First-principles data

Compound & Symmetry & Case & Theory & Result \\
\hline
hexagonal Mo$_3$S$_8$W & #187 & +1.12% [1$\bar{1}$00]/[0001] shear strain & rVV10 & strain energy 0.101 meV per atom; shear stress 0.155 GPa \\
CaS3 & Aea2 & -0.75% biaxial strain in the (001) plane & LDA & strain energy 0.742 meV per atom; avg. in-plane stress (+ = tension) -0.675 GPa \\
tetragonal tantalum phosphide & #109 & uniaxial strain ∥ [001]: -2.4% & HISS+SOC & strain energy 6.909 meV per atom; uniaxial stress (+ tensile, − compressive) -6.130 GPa \\
cubic CaSiO3 perovskite & Pm-3m & +4.5% biaxial strain in the (110) plane, other dimensions held & optPBE-vdW & strain energy 57.08 meV per atom; avg. in-plane stress (+ = tension) 19.84 GPa \\
rocksalt gallium nitride & - & uniaxial strain ∥ [001]: -2% & GFN1-xTB (tight binding) & strain energy 2.602 meV per atom; uniaxial stress (+ tensile, − compressive) -3.910 GPa \\
rock-salt MgSe & Fm-3m & +4.5% biaxial strain in the (110) plane & PET-OMAD-S+D3(BJ) (machine-learned potential) & strain energy 32.62 meV per atom; avg. in-plane stress (+ = tension) 5.574 GPa \\
tetragonal cadmium diarsenide & #98 & uniaxial [001] strain of +1.6%, laterally clamped & PET-OMAD-S (machine-learned potential) & strain energy 1.589 meV per atom; uniaxial stress (+ tensile, − compressive) 1.250 GPa \\
SC16 gallium arsenide & - & uniaxial strain ∥ [001]: +1% & GFN1-xTB (tight binding) & strain energy 0.602 meV per atom; uniaxial stress (+ tensile, − compressive) 0.844 GPa \\
LuZrTi₂P₂ & No. 107 & +1.5% (001) biaxial strain, out-of-plane dimension fixed & MACE-MPA-0 (machine-learned potential) & strain energy 8.365 meV per atom; avg. in-plane stress (+ = tension) 4.995 GPa \\
tetragonal BeGeK$_2$Te$_4$ & #82 & biaxial ε$_∥$ = +3%, (001) plane & r²SCAN & strain energy 8.373 meV per atom; avg. in-plane stress (+ = tension) 1.285 GPa \\
tetragonal Al$_5$PSb$_4$ & #82 & biaxial ε$_∥$ = -2.4%, (001) plane & PET-OMAD-S (machine-learned potential) & strain energy 8.391 meV per atom; avg. in-plane stress (+ = tension) -2.098 GPa \\
tetragonal Al$_4$As$_2$PSb & #111 & uniaxial [110] strain of +2.4%, laterally clamped & PET-OMat-S (machine-learned potential) & strain energy 4.995 meV per atom; uniaxial stress (+ tensile, − compressive) 2.704 GPa \\